Simulation summary

[r²SCAN] non-crystalline In–Ga–Zn oxide with [In]:[Ga]:[Zn] = 2:1:2, O atom (bonded to 2 In and 1 Zn; 3.01 Å from the defect) at an O vacancy holding one H (charge +1; as H on metal; the missing O was bonded to 3 In and 1 Zn; nearest metals Zn at 1.8 Å, In at 2.2 Å, In at 2.4 Å, In at 2.6 Å and In at 3.2 Å) (remark: not checked against measurements; a learned potential made the glass; without the cell's charged background, about 0.2 eV higher per unit of positive charge; with the core hole its sign may differ): initial-state contribution to the O 1s binding energy shift from the average over O atoms in the defect-free film = -0.33 eV, initial-state O 1s core-level binding energy shift relative to the same atom in the defect-free structure = 0.21 eV
[r2SCAN-D4//ωB97X-D3(BJ)] dissociative ionization of gas-phase SnH3Cl by electron impact to give SnH2Cl⁺ + H + 2e⁻ (remark: not checked against measurements): reaction threshold energy from thermochemistry at 0 K = 10.96 eV